wurtzite GaN with 12.5% Zn and 12.5% Ge on the cation sublattice, stress-free, Ga36Zn6Ge6N48 SQS supercell, one configuration by DFT (r2SCAN) (remark: the same calculation in r2SCAN+rVV10 missed its lab check) → ε∞ (E ⊥ c) 5.59, ion-clamped dielectric constant parallel to c 5.79
B4 GaN with 4.17% As occupancy of the anion site, relaxed lattice, Ga48N46As2 simulation cell by hybrid DFT (HSE06) (remark: the same calculation in r2SCAN+rVV10 missed its lab check) → ε∞ (E ⊥ c) 5.36, ion-clamped dielectric constant parallel to c 5.60